When the (001) surface of fcc Ir in Fm-3m (17.3 Å film) is calculated with PBEsol, the average nearest-neighbor distance is 2.675 angstrom, the film thickness t from the outermost nuclear positions is 15.16 angstrom and the smallest interatomic separation is 2.637 angstrom. When the Ti₃CN₂(101̄0) surface in P3̄m1, trigonal (7.8 Å film) is calculated with PBEsol, the average nearest-neighbor distance is 1.971 angstrom, the film thickness t from the outermost nuclear positions is 6.544 angstrom and the smallest interatomic separation is 1.885 angstrom. When the baddeleyite TiO₂(001) surface (5.0 Å film) is calculated with r2SCAN, the average nearest-neighbor distance is 1.818 angstrom, the film thickness t from the outermost nuclear positions is 4.201 angstrom and the smallest interatomic separation is 1.790 angstrom. When the (010) facet of titanium palladium silicide TiPdSi₂ in Pmc2₁, orthorhombic (14.3 Å film) is calculated with PBEsol, the average nearest-neighbor distance is 2.427 angstrom, the film thickness t from the outermost nuclear positions is 13.58 angstrom and the smallest interatomic separation is 2.354 angstrom. When a sheet of BiSbSeTe2 in P21/m (2 layers) is calculated with r²SCAN+D3(BJ), the average nearest-neighbor distance is 2.964 angstrom, the height difference Δz between the highest and lowest atoms is 17.41 angstrom and the average layer-to-layer distance is 10.26 angstrom. When the IrPtGeSi(010) surface in Pmn2₁, orthorhombic (11.0 Å film) is calculated with r2SCAN, the average nearest-neighbor distance is 2.440 angstrom, the film thickness t from the outermost nuclear positions is 10.15 angstrom and the smallest interatomic separation is 2.401 angstrom. We ran PBEsol on the (100) surface of GeSc2Se2Te2 in Imm2 (5.6 Å film) and found that its average nearest-neighbor distance is 2.608 angstrom, its film thickness t from the outermost nuclear positions is 3.953 angstrom and its smallest interatomic separation is 2.509 angstrom. We ran PBE+D3(BJ) on a freestanding sheet of HfZrSeS₅ in Pm, monoclinic (2 layers) and found that its average nearest-neighbor distance is 2.387 angstrom, its height difference Δz between the highest and lowest atoms is 15.20 angstrom and its average layer-to-layer distance is 9.065 angstrom. When the corundum-type Ga₂O₃(0001) surface (9.0 Å film) is calculated with PBEsol, the average nearest-neighbor distance is 1.880 angstrom, the film thickness t from the outermost nuclear positions is 6.839 angstrom and the smallest interatomic separation is 1.782 angstrom. When a (112̄0)-oriented film of niobium nitride NbN (about 8 Å thick, with Zr for the outermost Nb) is calculated with PBE, the average nearest-neighbor distance is 2.136 angstrom, the height difference Δz between the highest and lowest atoms is 6.068 angstrom and the d_NN between a substituted site and the rest of the film is 2.067 angstrom. We ran PBEsol on the ordered Sc₀.₅Ga₀.₅N(101̄0) surface in R3̄m, rhombohedral (5.4 Å film) and found that its average nearest-neighbor distance is 1.926 angstrom, its film thickness t from the outermost nuclear positions is 7.714 angstrom and its smallest interatomic separation is 1.835 angstrom. We ran PBEsol on the CuAu-type LiBi(110) surface (7.1 Å film) and found that its average nearest-neighbor distance is 3.129 angstrom, its film thickness t from the outermost nuclear positions is 4.711 angstrom and its smallest interatomic separation is 3.121 angstrom.